1. stack of MoSe2, MoSe2 and WSe2 (bottom to top) in AbA BcB CaC stacking, sites lettered from the bottom, anions in capitals, strained to a common lattice: r2SCAN+rVV10 (remark: not checked against measurements) electron transfer into layer 2 from the underlying layer 1 1.42 ×10¹² cm⁻², electron transfer into layer 3 from the underlying layer 2 0.46 ×10¹² cm⁻²